Task: estimate the ωB97M-V//PBE0-D3(BJ) in PySCF result for the gas-phase reaction Al(EtCp)(CH3)2 → Al(EtCp)(CH3) + CH3 (remark: not checked against measurements).
Answer: Δ$_{r}$H(298 K) 334.2 kJ mol⁻¹